Calculated properties

Within HSE06+D3(BJ), a neutral F vacancy (site 2 of 6) in AuSb2F12 (P-1) (vs. pure elements, 30 atoms/cell) (remark: doubtful: it includes the strain energy of another functional's geometry) is found to have a formation energy E_f of 2.23 eV.
Within DFT-r2SCAN, a Sb atom occupying a Bi lattice site in InBiCu2Se4 (I-42m) (on 1 of 4 sublattice sites) is found to have a lattice constant a of 5.985 angstrom, a lattice constant c of 11.66 angstrom, a mean distance between the dopant and its 4 nearest neighbours of 2.800 angstrom and a relative change in mean atomic volume of -0.339 %.
A (010)-oriented surface of InAg2Mg8 (Imm2) (thickness t = 7.1 Å) was studied in DFT-HSE06, where its workfunction equals 3.58 eV.
A neutral Ta-on-Mo antisite in TaMoS3Te (Imm2) (24-atom cell) was studied in rVV10 (remark: doubtful: the cells may differ in a second way, such as a distortion that only some of them made, so their differences needn't come from the stated change), where its electronic DOS in a window of about ±0.4 eV centered on the Fermi energy equals 0.422 states/eV per atom.
Within DFT (LDA), a Lu atom occupying a Sc lattice site (next to 8 Mg and 6 Sc) in Sc4Mg5Ca (P4/mmm) (on 1 of 16 sublattice sites) (remark: doubtful: it includes the strain energy of another functional's geometry) is found to have a substitution energy of 0.05 eV.
Within DFT-HSE06, a neutral Sn vacancy in SnGe2N4 (Fd-3m) (supercell of 28 atoms) is found to have a calculated largest eigenvalue gap in the neighborhood of the Fermi level of 1.884 eV and a calculated occupied-unoccupied gap of 1.884 eV.
The (11-20) surface of Al2B2P3As (P3m1) (7.0 Å film) was studied in DFT-HSE06, where its calculated direct band gap equals 1.860 eV.
Within r2SCAN+rVV10, PtNiS2 (I4122) is found to have a calculated bandgap of 0.00 eV.